Computed values

Crystal; Functional; Remark; Vacancy-mediated migration barrier of substitutional Ag on Cu sites, as an Ag–vacancy pair [eV]
Ag diffusion in bulk fcc Cu; RPBE; the same calculation in r2SCAN missed its lab check; 0.69